First-principles data

Task: estimate the GGA-PBEsol result for magnetite (ferroferric oxide) (at p = 8 GPa).
Answer: D(E) averaged from about 0.4 eV below to about 0.4 eV above E_F 0.508 states/eV per atom, spin polarization ratio near the Fermi energy -55.82 % and highest spin magnetic moment among all atomic sites 3.407 μB
In experiments on Fe3O4 (Fd-3m) at ambient pressure, the ordered moment is 3.6 μB (single crystal, for Fe, 298 K, B (octahedral) site, possibly 1.2% Ti, room temperature uncertain).

Q: What does GGA-PBE give for rhombohedral Mo6AgS8 (No. 148) (remark: doubtful)?
A: The D(E) averaged from about 0.4 eV below to about 0.4 eV above E_F is 0.537 states/eV per atom.

Q: What does GGA-PBEsol give for rhombohedral MoSn3S8 (No. 166) (remark: not the ground state)?
A: The D(E) averaged from about 0.4 eV below to about 0.4 eV above E_F is 0.426 states/eV per atom, the spin polarization ratio near the Fermi energy is 23.83 % and the highest spin magnetic moment among all atomic sites is 0.964 μB.

Task: estimate the optB88-vdW result for orthorhombic TaWMo2S8 (No. 44) (+3.6% (010) biaxial strain, out-of-plane dimension fixed).
Answer: D(E) averaged from about 0.4 eV below to about 0.4 eV above E_F 0.208 states/eV per atom

Q: What does GGA-PBEsol give for hexagonal HfCo6Ge6 (No. 191) (under uniaxial strain of +1% in the [11-20] direction)?
A: The D(E) averaged from about 0.4 eV below to about 0.4 eV above E_F is 0.706 states/eV per atom, the E_strained − E_unstrained is 1.065 meV/atom and the uniaxial tensile stress (negative in compression) is 2.709 GPa.

Q: What does GGA-PBEsol give for monoclinic Co3PdSi8 (No. 12)?
A: The D(E) averaged from about 0.4 eV below to about 0.4 eV above E_F is 0.283 states/eV per atom.

Q: What does GGA-PBE give for orthorhombic ZrW3S8 (No. 25)?
A: The D(E) averaged from about 0.4 eV below to about 0.4 eV above E_F is 0.278 states/eV per atom.

Task: estimate the GGA-PBEsol result for TiHf2NbO8 (Pmmm) (remark: doubtful).
Answer: D(E) averaged from about 0.4 eV below to about 0.4 eV above E_F 0.284 states/eV per atom and spin polarization ratio near the Fermi energy 24.68 %

Task: estimate the RPBE result for AuNiSe2 (Amm2).
Answer: D(E) averaged from about 0.4 eV below to about 0.4 eV above E_F 0.734 states/eV per atom

Task: estimate the r2SCAN meta-GGA result for tetragonal V2Al (No. 136) (-3.6% biaxial strain parallel to (001)).
Answer: D(E) averaged from about 0.4 eV below to about 0.4 eV above E_F 0.814 states/eV per atom, E_strained − E_unstrained 37.82 meV/atom and avg. in-plane stress (+ = tension) -13.03 GPa

Q: What does GGA-PBE give for orthorhombic TiCo2NiSi2 (No. 26)?
A: The D(E) averaged from about 0.4 eV below to about 0.4 eV above E_F is 0.679 states/eV per atom.

Task: estimate the r2SCAN+rVV10 result for monoclinic ZrTiSn2Se8 (No. 10).
Answer: D(E) averaged from about 0.4 eV below to about 0.4 eV above E_F 0.225 states/eV per atom

Q: What does r2SCAN meta-GGA give for monoclinic Sr5V5Si6 (No. 8)?
A: The D(E) averaged from about 0.4 eV below to about 0.4 eV above E_F is 0.486 states/eV per atom.

Q: What does GGA-PBE give for orthorhombic WFeCo2P2 (No. 26)?
A: The D(E) averaged from about 0.4 eV below to about 0.4 eV above E_F is 0.749 states/eV per atom, the spin polarization ratio near the Fermi energy is -11.31 % and the highest spin magnetic moment among all atomic sites is 2.011 μB.

Task: estimate the DFT-LDA result for hexagonal TaAsCl (No. 186).
Answer: D(E) averaged from about 0.4 eV below to about 0.4 eV above E_F 0.582 states/eV per atom

Task: estimate the GFN1-xTB (tight binding) result for hexagonal W6ZnSiSe6 (No. 174) (under uniaxial strain of +2.25% in the [0001] direction).
Answer: D(E) averaged from about 0.4 eV below to about 0.4 eV above E_F 0.137 states/eV per atom, E_strained − E_unstrained 8.998 meV/atom and uniaxial tensile stress (negative in compression) 6.313 GPa

Q: What does optB86b-vdW give for hexagonal Fe3TlSe3 (No. 176) (without spin polarization)?
A: The D(E) averaged from about 0.4 eV below to about 0.4 eV above E_F is 1.319 states/eV per atom.

Q: What does GGA-PBE give for orthorhombic Mn6Pt5Cu (No. 47)?
A: The D(E) averaged from about 0.4 eV below to about 0.4 eV above E_F is 0.570 states/eV per atom, the spin polarization ratio near the Fermi energy is -22.80 % and the highest spin magnetic moment among all atomic sites is 3.830 μB.

Q: What does GGA-PBEsol give for orthorhombic NbRu3O8 (No. 65) (at p = 2 GPa)?
A: The D(E) averaged from about 0.4 eV below to about 0.4 eV above E_F is 0.528 states/eV per atom.

Q: What does GGA-PBE give for orthorhombic Co5Pd3Ga2Ge2 (No. 25) (at p = 4.5 GPa)?
A: The D(E) averaged from about 0.4 eV below to about 0.4 eV above E_F is 0.961 states/eV per atom, the spin polarization ratio near the Fermi energy is -39.77 % and the highest spin magnetic moment among all atomic sites is 1.072 μB.

Q: What does PBE+D3(BJ) give for hexagonal WNbS3Te (No. 187) (remark: doubtful)?
A: The D(E) averaged from about 0.4 eV below to about 0.4 eV above E_F is 0.398 states/eV per atom.

Task: estimate the WC result for TaBi2SbO10 (P4mm) (at 3 GPa).
Answer: D(E) averaged from about 0.4 eV below to about 0.4 eV above E_F 0.288 states/eV per atom

Task: estimate the RPBE result for orthorhombic Ti3VSi8 (No. 38) (-2.4% (001) biaxial strain, out-of-plane dimension fixed).
Answer: D(E) averaged from about 0.4 eV below to about 0.4 eV above E_F 0.357 states/eV per atom

Task: estimate the BLYP result for monoclinic Sc3NiSi3 (No. 12) (-3% biaxial strain parallel to (001)).
Answer: D(E) averaged from about 0.4 eV below to about 0.4 eV above E_F 0.623 states/eV per atom, E_strained − E_unstrained 21.43 meV/atom and avg. in-plane stress (+ = tension) -6.747 GPa

Task: estimate the TPSS result for orthorhombic RuNiAl2 (No. 47) (P4/mmm-type order, 33% pairs of dissimilar atoms).
Answer: D(E) averaged from about 0.4 eV below to about 0.4 eV above E_F 0.371 states/eV per atom and total energy with respect to the Cmmm-ordered phase 23.22 meV/atom

Task: estimate the GGA-PBE result for DyCoSi (Pnma).
Answer: D(E) averaged from about 0.4 eV below to about 0.4 eV above E_F 1.808 states/eV per atom, spin polarization ratio near the Fermi energy -65.47 % and highest spin magnetic moment among all atomic sites 4.774 μB

Q: What does GGA-PBE give for rhombohedral Ta4Nb3C7 (No. 166) (+3% biaxial strain parallel to (0001))?
A: The D(E) averaged from about 0.4 eV below to about 0.4 eV above E_F is 0.338 states/eV per atom.

Task: estimate the GGA-PBE result for cubic Pt3Bi2Se2 (No. 199) (under uniaxial strain of -1% in the [110] direction).
Answer: D(E) averaged from about 0.4 eV below to about 0.4 eV above E_F 0.277 states/eV per atom, E_strained − E_unstrained 0.235 meV/atom and uniaxial tensile stress (negative in compression) -0.319 GPa

Q: What does DFT-LDA give for monoclinic Ag7CuNi4Sn4 (No. 6) (+1% biaxial strain parallel to (010))?
A: The D(E) averaged from about 0.4 eV below to about 0.4 eV above E_F is 0.457 states/eV per atom.

Q: What does GGA-PBEsol give for orthorhombic MnFe2Pt4Ni5 (No. 25) (under uniaxial strain of +3% in the [100] direction)?
A: The D(E) averaged from about 0.4 eV below to about 0.4 eV above E_F is 0.870 states/eV per atom, the spin polarization ratio near the Fermi energy is -32.26 %, the highest spin magnetic moment among all atomic sites is 3.484 μB, the E_strained − E_unstrained is 6.346 meV/atom and the uniaxial tensile stress (negative in compression) is 5.582 GPa.

Q: What does vdW-DF2 give for L12 Fe3Ga (No. 221) (without spin polarization)?
A: The D(E) averaged from about 0.4 eV below to about 0.4 eV above E_F is 2.273 states/eV per atom.

Task: estimate the GGA-PBEsol result for tetragonal Ba2YCu3O8 (No. 123) (-0.75% biaxial strain parallel to (100)).
Answer: D(E) averaged from about 0.4 eV below to about 0.4 eV above E_F 0.511 states/eV per atom, E_strained − E_unstrained 0.941 meV/atom and avg. in-plane stress (+ = tension) -1.530 GPa